{"formula": "Al3 Ir1", "sg": "P6_3/mmc", "case": "reconfigured defect derived from Cl substituting for Ir", "xc": "LAK + defect scattering theory", "remark": "not checked against measurements; the lattice has imaginary phonons in one or more functionals; may not be converged with the cell's size; a host atom left its site as it relaxed; may depend on the cell's size", "residual resistivity in the dilute limit (averaged over directions) [μΩ cm per at.%]": 165}
{"formula": "amorphous SiO2 with a surface OH density of 4.1 nm⁻²", "case": "band of the Si-O stretch of OH bonded to Si (mixed with the bend of OH bonded to Si; motion of the slab's own bonds; the higher in wavenumber of 2 such; one mode per cell) at the reacting site after the step O-H* + O-MoCl4* → (O)2MoCl3* + HCl (earlier: MoCl5 binds at O-H and loses Cl as HCl), slab model with a cell area of 1.5 nm²", "xc": "rev-vdW-DF2", "remark": "one small patch, and a learned potential made the glass; another conformer than in r2SCAN+rVV10; the product may have lower forms", "mean length of the stretching bonds [Å]": 1.610}
{"formula": "the reaction N2H4* → NH2NH* + H* on Ru(10-15) precovered with 1.2 dmpd per nm²", "case": "1.69 nm² cell, dmpd: 2,4-dimethylpentadienyl", "xc": "rev-vdW-DF2", "remark": "this method missed its lab check on clean surfaces' barriers; any barrier to entering the layer is left out", "energy of the transition state relative to the gas-phase reactant [eV]": -1.09}
{"formula": "additional molybdenum atom in the amorphous MgSiO3 matrix", "case": "charge state q = +4, electron chemical potential at midgap, average over the cells' most stable sites", "xc": "DFT (r2SCAN)", "remark": "not checked against measurements; a learned potential made the glass", "solution energy (against bulk Mo) [eV]": 4.74, "solution energy (against a free Mo atom) [eV]": -0.87}
{"formula": "O vacancy near the interface of amorphous HfO2 on monolayer WSe2", "case": "z = 3.2 Å into a-HfO2 (z = 0 at interface 1), bonding neighbors: 3 Hf", "xc": "HSE06+D3(BJ)", "remark": "one site in one model; the defect moves or rebonds away from this site", "net spin moment (charge state 0) [μB]": 0.00, "shortest distance across the vacancy, Hf-Hf (charge state 0) [Å]": 3.33}
{"formula": "anatase TiO2", "sg": "I41/amd", "case": "Co on Ti's site, charge -1, spin 2, about Cs symmetry, nucleus: Ti with 6 O at 1.87 to 2.00 Å, 3.78 Å from the atom with the most spin", "xc": "DD-PBE0 on HSE06 geometries", "remark": "not checked against measurements", "quadrupole coupling eQVzz/h of ⁴⁷Ti [MHz]": -10.3}
{"formula": "amorphous InGaZnO4", "case": "reaction Zn-O + NH3 → Zn-NH2 + H-O of one molecule with one Zn-O bond, at one 1.97 Å bond picked as typical, with the attacked Zn bonded to 5 O, and the leaving O to 1 Ga, 1 Zn and 1 In at angles of 99° and 126° to the bond", "xc": "r²SCAN on r²SCAN+rVV10 geometries", "remark": "barely checked against measurements; a learned potential made the glass; other bonds change too; probably about 0.2 eV too low, to judge by coupled cluster on molecules; the search is unsure in glasses with a metal; includes the molecule's move from another atom, where it may react more easily; the attacked bond doesn't fully break", "activation barrier (from the molecule's lowest state beside the bond) [eV]": 1.23}
{"formula": "C2H2 on the (101) face of Al/Cu-terminated θ-CuAl2", "xc": "r²SCAN+rVV10//rev-vdW-DF2", "remark": "the same calculation in rev-vdW-DF2 missed its lab check", "adsorption energy (negative if bound) [eV]": -2.24, "formation energy (against CH4(g) and H2(g)) [eV]": 2.67}
{"formula": "MgAl2O4 in non-crystalline form", "case": "one Ar atom, min.-energy site, 1 cell, d(center–nearest atom) = 2.45 Å in pristine glass, min. contact d(Ar···Al) = 2.56 Å", "xc": "PBE0-D3(BJ) on r²SCAN+rVV10 geometries", "remark": "not checked against measurements; a learned potential made the glass", "solution energy (from the free gas, negative if bound) [eV]": 1.78}
{"formula": "monoclinic HfO2", "case": "nearest-neighbor N_O–Sc_Hf pair, charge +1, spin 1/2, on the O site with 3 Hf at a mean 2.08 Å, about C1 symmetry, nucleus: O with 2 Hf at 2.02 to 2.10 Å and 1 Sc at 2.10 Å, 2.63 Å from the atom with the most spin", "xc": "hybrid DFT (HSE06)", "isotropic ¹⁷O hyperfine coupling a [MHz]": -4.96, "axial ¹⁷O hyperfine coupling b (A∥ = a + 2b) [MHz]": -3.96, "quadrupole coupling eQVzz/h of ¹⁷O [MHz]": 0.37, "field-gradient asymmetry η": 0.19, "net spin on the atom (in its Voronoi cell) [electrons]": 0.025, "net s spin on the atom (in its PAW sphere) [electrons]": 0.001}
{"formula": "GaN/SiO2 heterostructure formed on the polar surfaces of GaN", "case": "Si atom (bonded to 4 O at 1.57 to 2.04 Å; 4.3 Å from the defect's centre; 2.5 Å into the amorphous SiO2 from the interface at the Ga face (0001) of GaN) at an O vacancy with added H (charge +3; 1.6 Å into the amorphous SiO2 from the interface at the Ga face (0001) of GaN) in a stack", "xc": "PBEsol ΔSCF on HSE06 geometries", "remark": "atoms' shifts narrowly missed their lab check; one small model of the interface; atoms move off their sites; the passivant doesn't stay bonded at the defect; a final state kept from drawing electrons into an empty level; the frozen core made Si's shifts 12% too large in test molecules", "core-level Si 2p binding-energy shift (relative to the same atom without the defect) [eV]": 2.34, "initial-state part of the Si 2p shift (relative to the same atom without the defect) [eV]": 2.39, "final-state (screening) part of the Si 2p shift (relative to the same atom without the defect) [eV]": -0.05}
{"formula": "reaction [MoO2(C2O4)(H2O)2] + C2H2O4 ⇌ [MoO2(C2HO4)2(H2O)] + H2O in aqueous solution", "case": "ligand, in any protonation state: oxalate", "xc": "LC-ωPBE-D3(BJ)/SMD//B3LYP-D4 with no outer waters", "remark": "not checked against measurements, and ωB97M-V/SMD's mean absolute error on binding constants is 9.3 log units", "log10 of the equilibrium constant at 25 °C": -1.6}